DFT results

CdZr2C (P6_3/mmc, no. 194); r²SCAN; intrinsic resistivity at 300 K: 27.5 micro-ohm cm
ScPdCuSn (F-43m); GGA-PBEsol; intrinsic resistivity at 300 K: 33.2 micro-ohm cm
GaTa4SiN2 (P-6m2, no. 187); GGA-PBEsol; intrinsic resistivity at 300 K: 53.5 micro-ohm cm
AlZr2Y (P4/mmm, no. 123); GGA-PBEsol; intrinsic resistivity at 300 K: 43.8 micro-ohm cm
ZnRuHf2 (P4/mmm, no. 123); r²SCAN; intrinsic resistivity at 300 K: 24.9 micro-ohm cm
Cu4RhCa (F-43m, no. 216), in the unit cell of CaAgCu4; r²SCAN; intrinsic resistivity at 300 K: 36.8 micro-ohm cm
GaZnSrN (P4/nmm, no. 129); GGA-PBEsol; intrinsic resistivity at 300 K: 14.7 micro-ohm cm
PdBaGeSi2 (I4mm, no. 107); GGA-PBEsol; intrinsic resistivity at 300 K: 22.0 micro-ohm cm